DFT results

Formula; Symmetry; System; Theory; Remark; Result
orthorhombic HfWO₅; Pmm2, No. 25; nitrogen-for-oxygen substitution (NO) (site 3 of 6), dopant: N, 5%; SCAN; -; "total spin magnetic moment of the cell 1 μB; maximum site-projected spin moment 0.162 μB"
trigonal SnPtS₃Se; P3m1, No. 156; arsenic-for-selenium substitution (AsSe), at a (0001) biaxial strain of -0.8% (ordered structure's axes), site fraction 1/4; LDA; doubtful: the moment doesn't fit the electron count, so bands are partly filled on this k-mesh; "total spin magnetic moment of the cell 0.777 μB; maximum site-projected spin moment 0.144 μB"
tetragonal ordered SrHf₀.₅Zr₀.₅O₃; I4/m, No. 87; potassium-for-strontium substitution (KSr), sublattice concentration 1/8; PBE; doubtful; "total spin magnetic moment of the cell 0.220 μB; maximum site-projected spin moment 0.013 μB"
rhombohedral ScBi₂AlO₆; R3, No. 146; germanium-for-bismuth substitution (GeBi) (site 1 of 2), sublattice concentration 1/6; PBE; -; "total spin magnetic moment of the cell 0.999 μB; maximum site-projected spin moment 0.297 μB"
Sr2ZrTiO6; I4/m; neutral Sr vacancy, 40-atom cell; PBE+U; doubtful: the moment doesn't fit the electron count, so bands are partly filled on this k-mesh; "total spin magnetic moment of the cell 0.504 μB; maximum site-projected spin moment 0.038 μB"
orthorhombic VW₂NbS₈; Pmm2, No. 25; neutral vacancy on the sulfur sublattice (v_S) (site 3 of 4), cell size N_atoms = 24; PBE; doubtful; total spin magnetic moment of the cell 2.5 μB
hexagonal cesium magnesium trichloride; P6₃/mmc, No. 194; neutral vacancy on the chlorine sublattice (VCl), cell size N_atoms = 30; PBE; -; "total spin magnetic moment of the cell 1 μB; maximum site-projected spin moment 0.062 μB"
Al3GaP4; P-43m; neutral Al-on-P antisite, 32-atom cell; WC; -; "total spin magnetic moment of the cell 2 μB; maximum site-projected spin moment 0.190 μB"
monoclinic ordered Si₁.₅Ge₁.₅N₄; Pm, No. 6; neutral vacancy on the silicon sublattice (VSi) (site 1 of 3), cell size N_atoms = 28; PBE; -; "total spin magnetic moment of the cell 4 μB; maximum site-projected spin moment 1.036 μB"
monoclinic ordered Sc₀.₁₂₅Ga₀.₁₂₅Al₀.₇₅N; C2/m, No. 12; neutral vacancy on the aluminum sublattice (VAl) (site 2 of 3), cell size N_atoms = 48; revPBE; doubtful: the moment doesn't fit the electron count, so bands are partly filled on this k-mesh; "total spin magnetic moment of the cell 1.13 μB; maximum site-projected spin moment 0.232 μB"
MoSSe; -; chlorine-for-selenium substitution (ClSe) in a sheet, dopant: Cl, 25%; WC; doubtful; "total spin magnetic moment of the cell 0.280 μB; maximum site-projected spin moment 0.075 μB"
rhombohedral AlBN₂; R3m, No. 160; neutral vacancy on the nitrogen sublattice (VN) (next to 1 Al and 3 B), cell size N_atoms = 28; PBEsol; -; "total spin magnetic moment of the cell 0.999 μB; maximum site-projected spin moment 0.072 μB"